Q: What does PET-OMAD-S (machine-learned potential) give for a Si_Ge center (4-fold site) in Sr2Ir4InGe3 in C222, #21 (1 out of 9)?
A: The substitution energy is -0.33 eV.

Task: estimate the mBEEF result for an Au_Mg center in rocksaline MgMoN2 (1 out of 8) (remark: doubtful: it includes the strain energy of another functional's geometry).
Answer: substitution energy 7.43 eV

Q: What does PET-OMat-S (machine-learned potential) give for a Cd_Al center (site 4 of 4) in Al7N2As5 in Cm, #8 (1 out of 14)?
A: The substitution energy is 1.56 eV.

Task: estimate the DFT-LDA result for Cu substituting for Mg in MgC2 in P42/mnm (1 in 16) (remark: doubtful: it includes the strain energy of another functional's geometry).
Answer: substitution energy 3.16 eV

Task: estimate the r2SCAN+rVV10 result for a P_Te center in NiAs-type magnesium telluride in P63/mmc, #194 (1 out of 24).
Answer: substitution energy 1.77 eV

Q: What does hybrid DFT (HSE06) give for a Zn_V center in C15 Laves phase TaV2 (1 out of 16) (remark: doubtful: it includes the strain energy of another functional's geometry)?
A: The substitution energy is -0.04 eV.

Q: What does DFT (r2SCAN) give for a Zn_Al center (site 3 of 3) in BaSc4Al5 in P4/mmm, #123 (1 out of 20)?
A: The substitution energy is 0.08 eV.

Task: estimate the MACE-MPA-0 (machine-learned potential) result for a vanadium-on-Ti substitution (12-fold site) in Ti3B2 in P4/mbm, #127 (1 out of 18).
Answer: substitution energy -0.27 eV

Q: What does hybrid DFT (HSE06) give for a Te_Al center in chalcopyrite copper aluminium disulphide (1 out of 8) (remark: doubtful: it includes the strain energy of another functional's geometry)?
A: The substitution energy is 5.43 eV.

Q: What does DFT (PBEsol) give for a Hg_Au center in Pd3AuBi6Sb2 in R-3, #148 (1 out of 4)?
A: The substitution energy is 0.58 eV.

Q: What does DFT-LDA give for an In_Mg center in MgCdZn2Se4 in Pmm2, #25 (1 out of 4) (remark: doubtful: it includes the strain energy of another functional's geometry)?
A: The substitution energy is 2.43 eV.

Q: What does DFT (PBEsol) give for a Ca_K center (site 1 of 2) in K2BaSnI6 in R3, #146 (1 out of 6)?
A: The substitution energy is 0.43 eV.

Task: estimate the MACE-MPA-0 (machine-learned potential) result for a Pt_Mo center in Cr3Si-type Mo3Sn (1 out of 24).
Answer: substitution energy 0.57 eV

Q: What does r2SCAN+SOC give for a Pb_Bi center in Au4InBiSb2 in I4/mmm, #139 (1 out of 4)?
A: The substitution energy is -0.22 eV.

Q: What does DFT (PBEsol) give for a Cl_C center in Mo2GaC MAX phase (1 out of 8)?
A: The substitution energy is 3.09 eV.

Task: estimate the DFT (PBEsol) result for a Sc_Al center in tetragonal Pt3Al in P4/mbm, #127 (1 out of 8).
Answer: substitution energy -1.16 eV